Computed values

* BaSrZr2O6 [Amm2], +3% biaxial strain in the (010) plane, other dimensions held: PBE (remark: doubtful) elastic strain energy 24.34 meV/atom
* cobalt platinum nickel silicide (CoPtNi2Si4) [Pm], -2% biaxial strain parallel to (001): GFN1-xTB (tight binding) (remark: doubtful: it relaxed to a cell whose proportions differ from the given one's by over 8%) elastic strain energy 6.275 meV/atom, ⟨σ∥⟩ (tension positive) -3.613 GPa
* yttrium bismuth oxide (Y2BiO2) [I4/mmm], +0.75% biaxial strain parallel to (001): PBEsol elastic strain energy 1.307 meV/atom, ⟨σ∥⟩ (tension positive) 1.391 GPa
* pyrophanite (MnTiO3) [R-3], biaxially strained by -4.5% in the (0001) plane, cell otherwise fixed: PET-OMat-S (machine-learned potential) elastic strain energy 66.33 meV/atom, ⟨σ∥⟩ (tension positive) -22.90 GPa